Computed values

1. RbMgScF6 (Imma, no. 74): r2SCAN formation energy -3.86 eV/atom
2. CaPtSn3 (I4mm, no. 107): r2SCAN elastic constant (C11) 85.3 GPa, elastic constant (C12) 55.9 GPa, elastic constant (C13) 69.3 GPa, elastic constant (C33) 91.1 GPa, elastic constant (C44) 8.1 GPa, elastic constant (C66) 19.0 GPa
3. Rh4BiSb12 (Im-3): r2SCAN shear modulus 51.0 GPa, Young's modulus 130 GPa, Poisson ratio 0.27, density 8.38 g/cm³, hydrostatic bulk modulus 96.1 GPa, universal anisotropy index 0.29
4. C17H20Br2O (P21): r²SCAN+rVV10 hole mass (along b) 1.4 m_e